CH3(ads) on Ru(10-15) at a preadsorbed TMM coverage of 2.2 nm⁻², 1.35 nm² cell, tmm: trimethylenemethane
functional: rev-vdW-DF2
remark: the layer rearranges into a lower form than its reference; the layer has a lower arrangement that the search missed; the search may have missed a lower arrangement of the layer
q_ads (Bader): -0.30 e
adsorption-induced work function change: -0.09 eV
highest harmonic vibrational frequency of the adsorbate: 2994 1/cm

wurtzite AlN [P63mc], C on N's site next to Li on Al's site, charge -2, C3v symmetry, local vibrational mode: the only one, mostly of atoms other than the defect's C and Li, in a phonon gap
functional: r2SCAN
remark: its lab check passed, but had no case like this
mode frequency (harmonic): 594 1/cm
vibrational frequency in the harmonic approximation with the defect's C labelled as ¹³C rather than ¹²C: 593 1/cm

reaction Al(CH3CH(CH2)CH3)3Cl* + Cu* → Al(CH3CH(CH2)CH3)2Cl* + Cu(CH3CH(CH2)CH3)* on Al/Cu-terminated θ-CuAl2(101)
functional: RPBE//rev-vdW-DF2
remark: this method puts whole depositions too far uphill; a bond is so stretched that an adsorbate may be little more than its pieces
ΔE of reaction with adsorbates at infinite separation: -0.35 eV

gaseous Mn(OH)(Me-amd)⁺, quintet, cation of: (N,N'-dimethylacetamidinato)(hydroxo)manganese
functional: ωB97X-D3(BJ)
Mn Hirshfeld charge: 0.73 e
hydroxo ligand Hirshfeld charge q(OH): -0.11 e
stockholder charge on the N,N'-dimethylacetamidinato ligand: 0.39 e
spin population (Hirshfeld) of the manganese atom: 3.79
Hirshfeld Nα − Nβ for the hydroxo ligand: 0.12
Hirshfeld spin population on the N,N'-dimethylacetamidinato ligand: 0.09

CH3CH2I(a) → CH2CH2I(a) + H(a) on Rh(111) precovered with 1.3 hexafluoroacetylacetonato ligands/nm², 1.57 nm² cell, hfac: hexafluoroacetylacetonate
functional: harmonic transition-state theory on optB88-vdW//rev-vdW-DF2
remark: the same calculation in rev-vdW-DF2 missed its lab check on clean surfaces' barriers; any barrier to entering the layer is left out; further bonds break past the saddle
log10 of the probability of reaction per impinging gas molecule at 300 °C, provided the layer does not block it: 0.0

diffusion of the O self-interstitial in bulk monoclinic HfO2, charge -2
functional: PBEsol
remark: the same calculation in r2SCAN missed its lab check; no finite-size charge correction
Em: 0.22 eV

Ir(CH2CHCHCH2)Cp adsorbed on Ir(111) precovered with 5.6 NH per nm², simulation cell of 1.61 nm² in the surface plane
functional: RPBE//rev-vdW-DF2
remark: the same calculation in rev-vdW-DF2 missed its lab check on clean surfaces; the layer has a lower arrangement that the search missed; the search may have missed a lower arrangement of the layer
formation energy (against Ir(CH2CHCHCH2)Cp(g)): 0.15 eV

amorphous ternary oxide containing indium and gallium in a mole ratio of 3 to 1, O atom (bonded to 2 In and 1 Ga; 2.53 Å from the defect) at interstitial H (charge -1; as H on metal; nearest metals Ga at 1.7 Å, In at 2.0 Å, Ga at 2.6 Å, In at 3.6 Å and Ga at 3.7 Å)
functional: r2SCAN
remark: not checked against measurements; a learned potential made the glass; usually not the lowest form at this charge; without the cell's charged background, about 0.2 eV higher per unit of positive charge; with the core hole its sign may differ
initial-state O 1s binding energy relative to the average for oxygen in the defect-free film: -0.53 eV
change in the atom's initial-state O 1s binding energy on introducing the defect: -0.28 eV